Calculated properties

a (100) slab in vacuum with 6 cation layers cleaved from bulk θ-Al2O3 (space group C2/m) (11.8 × 2.9 × 5.6 Å cell setting, 2×1 lateral supercell, uptake of 3 H2O per 33 Å² of each surface) was studied in r²SCAN+rVV10 (remark: not checked against measurements), where its energy relative to the bulk α (corundum, R-3c) phase and free H2O at 0 K equals 25.5 meV per cation and its energy of the crystal that it was cut from relative to the bulk α (corundum, R-3c) phase equals 76.9 meV per cation.